{"formula": "strontium zinc bismuth phosphide (Sr2ZnBiP)", "sg": "Cmc2_1, no. 36", "xc": "r2SCAN+rVV10", "elastic stiffness C44 [GPa]": 14.7, "elastic stiffness C55 [GPa]": 36.1, "elastic stiffness C66 [GPa]": 31.8}
{"formula": "Rb3ScBi2 intermetallic", "sg": "Ibam, no. 72", "xc": "r2SCAN+rVV10", "E_above_hull [meV/atom]": 0.0, "energy of cohesion [eV per atom]": 2.61, "crystallographic density D_x [g cm⁻³]": 4.46, "formation energy with SOC [eV per atom]": -0.628}
{"formula": "palladium gold fluoride (PdAu2F8)", "sg": "P2_1/c, no. 14", "xc": "DFT-r2SCAN", "elastic stiffness C44 [GPa]": 23.3, "elastic stiffness C55 [GPa]": 8.0, "elastic stiffness C66 [GPa]": 16.3, "elastic stiffness C15 [GPa]": -3.8, "elastic stiffness C25 [GPa]": -10.9, "elastic stiffness C35 [GPa]": -5.7}
{"formula": "TiV6W", "sg": "Amm2", "xc": "DFT-r2SCAN", "smallest vanadium–vanadium separation d_min [Å]": 2.62, "V–W nearest-neighbor distance [Å]": 2.62, "Ti–V nearest-neighbor distance [Å]": 2.63}
{"formula": "scandium cobalt nickel carbide (ScCoNi2C)", "sg": "P4/mmm, no. 123", "xc": "DFT-r2SCAN", "saturation magnetic polarisation J_s [T]": 0.37, "spin polarization P at the Fermi energy [%]": 33}
{"formula": "KLi2CeSb2", "sg": "P-3m1", "case": "121Sb Mössbauer spectrum", "xc": "r2SCAN+rVV10", "chemical isomer shift of antimony with respect to InSb [mm/s]": 1.50, "signed quadrupole coupling constant (QCC) of Sb [mm/s]": -1.53, "V_zz(Sb) [×10²¹ V/m²]": 3.49, "asymmetry parameter η of the Sb EFG tensor": 0.01}
{"formula": "KLiNbBr6", "sg": "C2/c", "xc": "r2SCAN+rVV10", "Nb–Br nearest-neighbor distance [Å]": 2.57, "Li–Br nearest-neighbor distance [Å]": 2.65, "K–Br nearest-neighbor distance [Å]": 3.20}
{"formula": "YSc2HfRh4 intermetallic", "sg": "R-3m, no. 166", "xc": "DFT-r2SCAN", "D(E_F) with spin-orbit interaction [per eV per atom]": 0.61, "atomization energy per atom with SOC [eV per atom]": 5.87}
{"formula": "Nb6FeCu intermetallic", "sg": "I4/mmm, no. 139", "xc": "DFT-r2SCAN", "Nb–Cu nearest-neighbor distance [Å]": 2.75, "Nb–Fe nearest-neighbor distance [Å]": 2.75, "smallest niobium–niobium separation d_min [Å]": 2.80}
{"formula": "actinium scandium gallium oxide (Ac2ScGaO6)", "sg": "Fm-3m, no. 225", "xc": "DFT-r2SCAN", "electron density-of-states effective mass [m0]": 0.76, "N_c at 300 K [cm⁻³]": 1.6e+19, "energy offset of the second conduction band from the first [eV]": 0.00, "valence-band hole effective mass [m0]": 1.2, "hole DOS mass m_dh [m0]": 9.0, "valence-band effective DOS at 300 K [cm⁻³]": 6.8e+20}
{"formula": "yttrium vanadium antimonide (YVSb3)", "sg": "Pbcm, no. 57", "xc": "DFT-r2SCAN", "average Bader volume of Y [Å3]": 16.6, "average Bader volume of V [Å3]": 12.7, "average Bader volume of Sb [Å3]": 30.7}
{"formula": "Cs3BaGe2Cl9", "sg": "P-3m1, no. 164", "xc": "r2SCAN+rVV10", "germanium 4p occupation number per atom": 1.5, "chlorine 3p occupation number per atom": 5.6, "DOS-weighted average of E − E_VBM over occupied Cl 3p states [eV]": -3.08}